## isolated slab with 6 metal-atom layers built from bulk P42/nmc Hf0.5Zr0.5O2 in the (101) orientation, indexed on a 3.6 × 3.6 × 5.2 Å cell, Hf and Zr in alternate planes, with 2 H2O taken up on each face, doped with 1 Si for Hf per 45 Å² cell, dopants in the outermost cation layer at the face with the higher vacuum level before doping
r2SCAN on r2SCAN+rVV10 geometries results
remark: the same calculation in r2SCAN+rVV10 missed its lab check
segregation energy, E(Si at this site) − E(Si at slab center): -0.532 eV per Si